Zn-doped rocksalt AlN with 18.8% cation substitution and charge-compensating vacancies on 6.25% of the nitrogen sites, unstressed, disorder represented by a single Al39Zn9N45 quasirandom cell | HSE06 on r²SCAN+rVV10 geometries (remark: not checked against measurements) | valence-band-edge shift from the wurtzite phase, referenced to the anions: 0.47 eV | ΔCBM vs. wurtzite, anion alignment: 1.20 eV
Ca/Si co-doped rocksalt AlN with 16.7% Ca and 16.7% Si on the cation sites, unstressed, disorder represented by a single Al32Ca8Si8N48 quasirandom cell | HSE06 on r²SCAN+rVV10 geometries (remark: not checked against measurements) | valence-band-edge shift from the wurtzite phase, referenced to the anions: -0.05 eV | ΔCBM vs. wurtzite, anion alignment: 0.31 eV
Al0.83Sc0.17N with 16.7% cation-site Y doping in the layered-hexagonal (h-BN-type) phase, layers held planar, unstressed, disorder represented by a single Al32Sc8Y8N48 quasirandom cell | HSE06 on r²SCAN+rVV10 geometries (remark: not checked against measurements) | valence-band-edge shift from the wurtzite phase, referenced to the anions: 1.13 eV | ΔCBM vs. wurtzite, anion alignment: -0.47 eV
rocksalt-structured GaN with substitutional Yb at a cation fraction of 4.17%, unstressed, disorder represented by a single Ga46Yb2N48 quasirandom cell | HSE06 on r²SCAN+rVV10 geometries (remark: not checked against measurements; 4f levels left out) | valence-band-edge shift from the wurtzite phase, referenced to the anions: 0.27 eV | ΔCBM vs. wurtzite, anion alignment: -1.19 eV
(Mg, O)-codoped zb-GaN (Mg on 4.17% of cation sites, O on 4.17% of anion sites), unstressed, disorder represented by a single Ga46Mg2N46O2 quasirandom cell | HSE06 on r²SCAN+rVV10 geometries (remark: not checked against measurements) | valence-band-edge shift from the wurtzite phase, referenced to the anions: 0.02 eV | ΔCBM vs. wurtzite, anion alignment: -0.18 eV
zinc blende Ga0.75Sc0.25N with O on 12.5% of the anion sites and compensating vacancies on 4.17% of the cation sites, stress-free, one quasi-random Ga34Sc12N42O6 cell | HSE06 on r²SCAN+rVV10 geometries (remark: not checked against measurements) | valence-band-edge shift from the wurtzite phase, referenced to the anions: 0.54 eV | ΔCBM vs. wurtzite, anion alignment: -0.12 eV
Ca-doped rocksalt Al0.67Sc0.33N with 12.5% cation substitution and charge-compensating vacancies on 4.17% of the nitrogen sites, unstressed, disorder represented by a single Al26Sc16Ca6N46 quasirandom cell | HSE06 on r²SCAN+rVV10 geometries (remark: not checked against measurements) | valence-band-edge shift from the wurtzite phase, referenced to the anions: 0.52 eV | ΔCBM vs. wurtzite, anion alignment: 0.01 eV
In-doped zinc-blende AlN (4.17% of cations replaced), unstressed, disorder represented by a single Al46In2N48 quasirandom cell | HSE06 on r²SCAN+rVV10 geometries (remark: not checked against measurements) | valence-band-edge shift from the wurtzite phase, referenced to the anions: -0.12 eV | ΔCBM vs. wurtzite, anion alignment: -0.81 eV
layered hexagonal (held flat) ZnO with Mg on 50% of the cation sites, stress-free, one quasi-random Zn24Mg24O48 cell | HSE06 on r²SCAN+rVV10 geometries (remark: not checked against measurements) | valence-band-edge shift from the wurtzite phase, referenced to the anions: 0.43 eV | ΔCBM vs. wurtzite, anion alignment: 0.17 eV
rock salt AlN with O on 12.5% of the anion sites and compensating vacancies on 4.17% of the cation sites, stress-free, Al46N42O6 cell | HSE06 on r²SCAN+rVV10 geometries (remark: not checked against measurements) | valence-band-edge shift from the wurtzite phase, referenced to the anions: -0.22 eV | ΔCBM vs. wurtzite, anion alignment: 1.34 eV
zinc blende GaN with Er on 33.3% of the cation sites, stress-free, one quasi-random Ga32Er16N48 cell | HSE06 on r²SCAN+rVV10 geometries (remark: not checked against measurements; 4f levels left out) | valence-band-edge shift from the wurtzite phase, referenced to the anions: -0.03 eV | ΔCBM vs. wurtzite, anion alignment: -0.09 eV
rocksalt-structured GaN with substitutional Y at a cation fraction of 41.7%, unstressed, disorder represented by a single Ga28Y20N48 quasirandom cell | HSE06 on r²SCAN+rVV10 geometries (remark: not checked against measurements) | valence-band-edge shift from the wurtzite phase, referenced to the anions: 0.53 eV | ΔCBM vs. wurtzite, anion alignment: 0.15 eV
rocksalt-structured Al0.67Sc0.33N with substitutional Y at a cation fraction of 16.7%, unstressed, disorder represented by a single Al24Sc16Y8N48 quasirandom cell | HSE06 on r²SCAN+rVV10 geometries (remark: not checked against measurements) | valence-band-edge shift from the wurtzite phase, referenced to the anions: 0.98 eV | ΔCBM vs. wurtzite, anion alignment: -1.16 eV
layered hexagonal (held flat) Al0.83Sc0.17N with Y on 8.33% of the cation sites, stress-free, one quasi-random Al36Sc8Y4N48 cell | HSE06 on r²SCAN+rVV10 geometries (remark: not checked against measurements) | valence-band-edge shift from the wurtzite phase, referenced to the anions: 1.26 eV | ΔCBM vs. wurtzite, anion alignment: -0.43 eV
layered hexagonal (held flat) AlN with Lu on 50% of the cation sites, stress-free, one quasi-random Al24Lu24N48 cell | HSE06 on r²SCAN+rVV10 geometries (remark: not checked against measurements) | valence-band-edge shift from the wurtzite phase, referenced to the anions: 1.19 eV | ΔCBM vs. wurtzite, anion alignment: -0.58 eV
layered hexagonal (held flat) Al0.67Sc0.33N with Ga on 50% of the cation sites, stress-free, one quasi-random Ga24Sc16Al8N48 cell | HSE06 on r²SCAN+rVV10 geometries (remark: not checked against measurements) | valence-band-edge shift from the wurtzite phase, referenced to the anions: 0.98 eV | ΔCBM vs. wurtzite, anion alignment: 0.00 eV
ZB GaN containing 8.33% calcium and 8.33% zirconium (cation basis), unstressed, disorder represented by a single Ga40Ca4Zr4N48 quasirandom cell | HSE06 on r²SCAN+rVV10 geometries (remark: not checked against measurements) | valence-band-edge shift from the wurtzite phase, referenced to the anions: 0.16 eV | ΔCBM vs. wurtzite, anion alignment: -0.12 eV
ZB GaN containing 16.7% zinc and 16.7% hafnium (cation basis), unstressed, disorder represented by a single Ga32Zn8Hf8N48 quasirandom cell | HSE06 on r²SCAN+rVV10 geometries (remark: not checked against measurements) | valence-band-edge shift from the wurtzite phase, referenced to the anions: -0.36 eV | ΔCBM vs. wurtzite, anion alignment: -0.10 eV
zinc blende AlN with Zn on 8.33% of the cation sites and Hf on 8.33% of the cation sites, stress-free, one quasi-random Al40Zn4Hf4N48 cell | HSE06 on r²SCAN+rVV10 geometries (remark: not checked against measurements) | valence-band-edge shift from the wurtzite phase, referenced to the anions: 0.26 eV | ΔCBM vs. wurtzite, anion alignment: -0.37 eV
Y-doped zinc-blende GaN (33.3% of cations replaced), unstressed, disorder represented by a single Ga32Y16N48 quasirandom cell | HSE06 on r²SCAN+rVV10 geometries (remark: not checked against measurements) | valence-band-edge shift from the wurtzite phase, referenced to the anions: -0.01 eV | ΔCBM vs. wurtzite, anion alignment: -0.06 eV
Sc-doped zinc-blende AlN (16.7% of cations replaced), unstressed, disorder represented by a single Al40Sc8N48 quasirandom cell | HSE06 on r²SCAN+rVV10 geometries (remark: not checked against measurements) | valence-band-edge shift from the wurtzite phase, referenced to the anions: -0.24 eV | ΔCBM vs. wurtzite, anion alignment: -0.77 eV
GaN, layered hexagonal, buckling suppressed by constraint, cation-site dopants Mg (8.33%) and Ti (8.33%), unstressed, disorder represented by a single Ga40Mg4Ti4N48 quasirandom cell | HSE06 on r²SCAN+rVV10 geometries (remark: not checked against measurements) | valence-band-edge shift from the wurtzite phase, referenced to the anions: 0.47 eV | ΔCBM vs. wurtzite, anion alignment: 0.21 eV
AlN, layered hexagonal, buckling suppressed by constraint, cation-site dopants Mg (16.7%) and Zr (16.7%), unstressed, disorder represented by a single Al32Mg8Zr8N48 quasirandom cell | HSE06 on r²SCAN+rVV10 geometries (remark: not checked against measurements) | valence-band-edge shift from the wurtzite phase, referenced to the anions: 0.60 eV | ΔCBM vs. wurtzite, anion alignment: -0.60 eV
rock salt GaN with Mg on 12.5% of the cation sites and compensating vacancies on 4.17% of the N sites, stress-free, one quasi-random Ga42Mg6N46 cell | HSE06 on r²SCAN+rVV10 geometries (remark: not checked against measurements) | valence-band-edge shift from the wurtzite phase, referenced to the anions: 0.18 eV | ΔCBM vs. wurtzite, anion alignment: 0.66 eV
B-doped zinc-blende Al0.67Sc0.33N (12.5% of cations replaced), unstressed, disorder represented by a single Al26Sc16B6N48 quasirandom cell | HSE06 on r²SCAN+rVV10 geometries (remark: not checked against measurements) | valence-band-edge shift from the wurtzite phase, referenced to the anions: 0.26 eV | ΔCBM vs. wurtzite, anion alignment: -0.26 eV
rocksalt-structured Ga0.75Sc0.25N with substitutional Al at a cation fraction of 25%, unstressed, disorder represented by a single Ga24Sc12Al12N48 quasirandom cell | HSE06 on r²SCAN+rVV10 geometries (remark: not checked against measurements) | valence-band-edge shift from the wurtzite phase, referenced to the anions: 0.66 eV | ΔCBM vs. wurtzite, anion alignment: -0.28 eV
rocksalt AlN co-doped with 8.33% Be on the cation sublattice and 8.33% O on the anion sublattice, unstressed, disorder represented by a single Al44Be4N44O4 quasirandom cell | HSE06 on r²SCAN+rVV10 geometries (remark: not checked against measurements) | valence-band-edge shift from the wurtzite phase, referenced to the anions: 0.85 eV | ΔCBM vs. wurtzite, anion alignment: 1.45 eV
Zn-doped rocksalt Al0.67Sc0.33N with 18.8% cation substitution and charge-compensating vacancies on 6.25% of the nitrogen sites, unstressed, disorder represented by a single Al23Sc16Zn9N45 quasirandom cell | HSE06 on r²SCAN+rVV10 geometries (remark: not checked against measurements) | valence-band-edge shift from the wurtzite phase, referenced to the anions: 0.77 eV | ΔCBM vs. wurtzite, anion alignment: 0.49 eV
zinc blende GaN with Yb on 16.7% of the cation sites, stress-free, one quasi-random Ga40Yb8N48 cell | HSE06 on r²SCAN+rVV10 geometries (remark: not checked against measurements; 4f levels left out) | valence-band-edge shift from the wurtzite phase, referenced to the anions: -0.08 eV | ΔCBM vs. wurtzite, anion alignment: -0.15 eV
Ga0.75Sc0.25N with 16.7% cation-site In doping in the layered-hexagonal (h-BN-type) phase, layers held planar, unstressed, disorder represented by a single Ga28Sc12In8N48 quasirandom cell | HSE06 on r²SCAN+rVV10 geometries (remark: not checked against measurements) | valence-band-edge shift from the wurtzite phase, referenced to the anions: 0.66 eV | ΔCBM vs. wurtzite, anion alignment: 0.00 eV
GaN, layered hexagonal, buckling suppressed by constraint, cation-site dopants Ca (8.33%) and Ge (8.33%), unstressed, disorder represented by a single Ga40Ca4Ge4N48 quasirandom cell | HSE06 on r²SCAN+rVV10 geometries (remark: not checked against measurements) | valence-band-edge shift from the wurtzite phase, referenced to the anions: 0.30 eV | ΔCBM vs. wurtzite, anion alignment: -0.04 eV
AlN with 41.7% cation-site Lu doping in the layered-hexagonal (h-BN-type) phase, layers held planar, unstressed, disorder represented by a single Al28Lu20N48 quasirandom cell | HSE06 on r²SCAN+rVV10 geometries (remark: not checked against measurements) | valence-band-edge shift from the wurtzite phase, referenced to the anions: 1.12 eV | ΔCBM vs. wurtzite, anion alignment: -0.39 eV